Simulation summary

r²SCAN run on rhombohedral Rb6PoO6 (R-3) finished: effective mass of electrons = 0.55 m_0
r²SCAN run on LiBaPO4 (P31c) finished: effective mass of electrons = 0.59 m_0
r2SCAN+U run on orthorhombic manganese vanadium oxide Mn3VO8 (Cmc21) finished: effective mass of electrons = 8.50 m_0
r2SCAN+rVV10 run on NaCa2PuTe4 (P2/m) finished: effective mass of electrons = 11.00 m_0
r²SCAN run on PbAu2S4 (I41/a) finished: effective mass of electrons = 0.93 m_0
r2SCAN+U run on triclinic CsTi(SO4)2 (P-1) finished: effective mass of electrons = 10.00 m_0
r²SCAN run on CdZnS2 (R3m) finished: effective mass of electrons = 0.18 m_0
r²SCAN run on orthorhombic calcium phosphide Ca5P4 (Cmce) finished: effective mass of electrons = 0.97 m_0
r2SCAN+rVV10 run on K2NaAlAs2 (Ibam) finished: effective mass of electrons = 0.19 m_0
r2SCAN+rVV10 run on monoclinic calcium magnesium bromide CaMgBr4 (C2/m) finished: effective mass of electrons = 0.40 m_0
r2SCAN+rVV10 run on InAlSe3 (P61) finished: effective mass of electrons = 0.63 m_0
r2SCAN+rVV10 run on orthorhombic SrAl2Se2S2 (Cccm) finished: effective mass of electrons = 0.64 m_0
r2SCAN+rVV10 run on orthorhombic Cs2RbOCl (Cmcm) finished: effective mass of electrons = 0.44 m_0
r²SCAN run on trigonal calcium neptunium zirconium oxide CaNpZrO6 (P-31c) finished: effective mass of electrons = 28.00 m_0
r²SCAN run on tetragonal dilithium tetraborate (I41cd) finished: effective mass of electrons = 0.69 m_0
r²SCAN run on La20Cu9O40 (P-1) finished: effective mass of electrons = 5.20 m_0
r2SCAN+rVV10 run on tetragonal potassium ytterbium bismuth phosphide K2Yb2BiP (P4mm) finished: effective mass of electrons = 0.84 m_0
r2SCAN+rVV10 run on K3La2AcSe6 (C2/m) finished: effective mass of electrons = 0.63 m_0
r²SCAN run on tetragonal titanium palladium indium antimonide Ti2Pd2InSb (I-42d) finished: effective mass of electrons = 1.10 m_0
r2SCAN+rVV10 run on triclinic C10H17N3PbS2 (P-1) finished: effective mass of electrons = 0.94 m_0
r²SCAN run on rhombohedral NaCoSeS (R3m) finished: effective mass of electrons = 0.50 m_0
r2SCAN+rVV10 run on monoclinic RbPaOBr4 (C2/m) finished: effective mass of electrons = 34.00 m_0
r²SCAN run on cubic sodium magnesium rhodium hydride NaMgRhH6 (F-43m) finished: effective mass of electrons = 0.50 m_0
r2SCAN+rVV10 run on monoclinic Sr2GeTe2S2 (P21/m) finished: effective mass of electrons = 0.33 m_0